Simulation summary

| compound | symmetry | system | method | remark | result |
|---|---|---|---|---|---|
| YPd | Cmcm | (100) surface orientation, [001] transport direction, no grain boundaries, purely diffuse surface scattering | r²SCAN + a Boltzmann size-effect model | not checked against measurements; its bulk resistivity comes from a calculation that missed its lab check | thin-film resistivity at 295 K (5 nm thick) 14.9 μΩ cm; thin-film resistivity at 295 K (10 nm thick) 12.9 μΩ cm; thin-film resistivity at 295 K (20 nm thick) 11.8 μΩ cm |
| the reaction N2* → 2 N* on Mo(110) precovered with 5.3 CN per nm² | - | 1.12 nm² cell | rev-vdW-DF2 | this method missed its lab check on clean surfaces' barriers; the layer rearranges into a higher form than its reference, and a lower one may exist; any barrier to entering the layer is left out | energy of the transition state relative to the gas-phase reactant 0.04 eV |
| zincblende Al0.67Sc0.33N containing compensating cation vacancies (2.08% of cation sites) and nitrogen vacancies (2.08% of nitrogen sites) | - | stress-free, Al31Sc16N47 SQS supercell, one configuration | r2SCAN | not checked against measurements | energy relative to the wurtzite phase 132.4 meV per formula unit |
| Mg substituting for Zn near the a-HfO2/a-InGaZn4O7 interface | - | at a depth of 2.3 Å in amorphous InGaZn4O7 from interface 1 | TASK | one site in one model; shallow levels aren't counted | stable charge across the gap of amorphous InGaZn4O7 0.00 e |
| OH-terminated amorphous TiO2 (4.1 OH nm⁻²) | - | reaction O-H* + Ru(tmm)(CO)3 → O-Ru(CO)3(tmm·H)* (Ru(tmm)(CO)3 = tricarbonyl(trimethylenemethane)ruthenium) at a full inhibitor layer of butylphosphonic acid (bound by BuPO3H2 + OH* → PC4H10O3* + H2O; 3.4 per nm²), less one molecule per cell,, supercell area of 1.46 nm² | r²SCAN+rVV10 | not checked against measurements; one patch of a glass that a learned potential made; the reference layer relaxed to a lower form | reaction energy (from the separated reactants to the adsorbed products) 1.19 eV |
| 0.25 ML O(hcp)/Ru(0001)-(2×2) | - | surface Ru atom (bonded to H and 9 Ru, and to C of the adsorbate; 1.2 Å below the adsorbate-free surface's top heavy atom) beside reacted AlMe3 (split into C2H6Al (on O and Ru) and CH3 (on Ru)), areal coverage of 0.99 per square nanometer | RPBE ΔSCF on r²SCAN+rVV10 geometries | its lab check passed, but had no case like this; other products may be lower | core-level Ru 3d5/2 binding energy (from the Fermi level, calibrated to one measured line) 279.67 eV; core-level Ru 3d5/2 binding-energy shift (relative to the substrate's own line) -0.33 eV |
| m-HfO2 | - | vanadium-for-hafnium substitution, charge +1, atom: O with 1 V at 1.76 Å and 2 Hf at 2.23 to 2.27 Å, 1.8 Å from the defect | r²SCAN ΔSCF | such values missed their lab check | core-level O 1s binding-energy shift (relative to the same site in the perfect crystal) 0.89 eV; core-level O 1s binding-energy shift (relative to the mean over O's sites in the perfect crystal) 0.65 eV; initial-state part of the O 1s shift (relative to the same site in the perfect crystal) 1.63 eV; final-state (screening) part of the O 1s shift (relative to the same site in the perfect crystal) -0.74 eV |
| the reaction H2O* + Cl* → HCl* + OH* on Mo/N-terminated β-Mo2N(001) | - | - | RPBE//rev-vdW-DF2 | a lower minimum lies just before the saddle; the top lies below the separated reactants or products | activation barrier from the separately adsorbed reactants 1.22 eV |
| InGaZnO4 (amorphous, low density, 5.53 g/cm³) | - | Ga atom (neighbours O at 1.81, 1.83, 1.84 and 1.86 Å; nearest metal Zn at 3.03 Å), undefected host, quenched structure no. 1 | r2SCAN | not checked against measurements; a learned potential made the glass | initial-state Ga 1s binding-energy shift (relative to its element's mean in the defect-free film) -0.69 eV |
| antipolar orthorhombic (Pbca) ZrO2 with Gd on 6.25% of the cation sites and compensating vacancies on 1.56% of the O sites | - | clamped to the polar phase's (001) plane at -2% biaxial strain, in its own lowest orientation, one quasi-random Zr30Gd2O63 cell | HSE06 on r²SCAN+rVV10 geometries | not checked against measurements | energy relative to the polar Pca21 film -28.7 meV per formula unit |
| an adlayer of PF3 on Si-terminated CoSi2(111) | - | 1.12 nm² cell | RPBE//rev-vdW-DF2 | not checked against measurements; at best metastable in rev-vdW-DF2 | mean adsorption energy per adsorbate (negative if bound) (5.4 per nm²) 0.33 eV |
| wurtzite GaN | - | hydrogen–vacancy complex (H(i)–V(Ga)), charge -2, Cs symmetry, local vibrational mode: the 2nd highest of 4, a bend or wag of H across its bond to N | RPBE at r²SCAN's lattice | - | harmonic wavenumber 1020 cm-1 |
| clean (001) surface of C54-type TiSi2 | - | MoOF4 adsorbed, at a gas pressure of 10 Pa, in a 1.57 nm² simulation cell | transition-state theory on optB88-vdW//r²SCAN+rVV10 | not checked against measurements; a lower, reacted state exists; the slab has a lower form | log10 of the equilibrium fractional coverage by the intact molecule, ignoring reactions (250 °C) 0.0 |
| SiH3F* → SiH2F* + H* on the Si-terminated (10-11) surface of hexagonal MoSi2 | - | - | harmonic transition-state theory on RPBE//rev-vdW-DF2 | the saddle is mainly another motion than the bond's breaking | log10 of the reaction probability per collision from the gas (300 °C) -6.9 |
| aqueous half-reaction [AsO3(OH)]²⁻ + 2 H⁺ + 2 e⁻ ⇌ [AsO2(OH)]²⁻ + H2O | - | - | PBE0-D3(BJ)/SMD//B3LYP-D4 with 12 explicit outer waters | the method's mean absolute error on like measurements is 0.19 V | standard reduction potential vs SHE 0.12 V |
| gas-phase reaction CH3CH2SH + Si(OCH3)(OSiH3)3 → Si(OH)(OSiH3)3 + CH3CH2SCH3 | - | second reactant: a molecular model of a methoxy group; surface modeled: silica | ωB97X-D3(BJ) | - | activation entropy at 298 K and 1 bar (from separated reactants, singlet path) -198.4 J/(mol K); zero-point contribution to the activation enthalpy (from separated reactants, singlet path) -3.2 kJ/mol |